Simulation summary

crystal, case, theory, remark, "nearest-neighbour Cd–O distance, charge state +3 [Å]", displacement of Cd from the lattice site in charge state +3 [Å], "nearest-neighbour Cd–O distance, charge state +1 [Å]", displacement of Cd from the lattice site in charge state +1 [Å], "nearest-neighbour Cd–O distance, charge state -1 [Å]", displacement of Cd from the lattice site in charge state -1 [Å]
alpha-gallium(III) oxide, Cd_{Ga}, HSE06 hybrid DFT, this charge state isn't settled, 2.09, 0.57, 2.07, 0.01, 2.08, 0.23